| crystal | symmetry | theory | conduction-band effective mass [m_e] |
|---|---|---|---|
| Rb2HfAs2S6 | P-3 | r²SCAN+rVV10 | 2.40 |
| Na3Fr2Cl5 | No. 71 | r²SCAN+rVV10 | 0.51 |
| Tl4LiF5 | No. 87 | r²SCAN | 0.42 |
| rhombohedral alite (tricalcium silicate) | - | r²SCAN | 0.50 |
| magnesium hexafluorostannate | No. 225 | r²SCAN | 0.64 |
| Bi2Co2TiHf | No. 6 | r²SCAN | 1.70 |
| Pt4SeS3 | P-4m2 | r²SCAN | 0.95 |
| La3Al2VO9 | C2/m | r²SCAN+U | 2.30 |
| Ba3ZrRu2O9 | P63/mmc | HSE | 1.30 |
| Sr2AlUS6 | P21/c | r²SCAN | 2.10 |
| C8H40N4O16P4 | No. 14 | r²SCAN+rVV10 | 0.98 |
| RhInLa2O6 | No. 14 | r²SCAN | 1.40 |